Crystal & Symmetry & Case & Method & Remark & Surface energy γ [J/m^2] \\
\hline
(11-20) Zn2Ca2SiGe surface & P-6m2, #187 & thickness t = 4.2 Å & PET-OMAD-S (machine-learned potential) & - & 1.08 \\
(11-20) Ti2CSb surface & R-3m, #166 & thickness t = 8.0 Å & PBEsol & - & 1.92 \\
BaMgAgGe2 & I-4m2 & (100) surface, 6.8 Å film & PET-OMAD-S (machine-learned potential) & - & 0.86 \\
(10-11) Cu2MgSe2 surface & R-3m, #166 & thickness t = 10.0 Å & LDA (VWN) & doubtful: it includes the strain energy of another functional's geometry & 0.55 \\
(10-10) GaHf2N surface & P63/mmc, #194 & thickness t = 13.8 Å & r2SCAN+SOC & doubtful: it includes the strain energy of another functional's geometry & 2.51 \\
BaAgSeF & P4/nmm & (100) surface, 8.6 Å film & optPBE-vdW & doubtful: it includes the strain energy of another functional's geometry & 0.69 \\
(010) Al2Cu2Ni surface & Cm, #8 & thickness t = 3.5 Å & HISS & doubtful: it includes the strain energy of another functional's geometry & 1.67 \\
(110) Al2Cu4Sr3 surface & C2/m, #12 & thickness t = 16.0 Å & optB88-vdW & doubtful: it includes the strain energy of another functional's geometry & 1.12 \\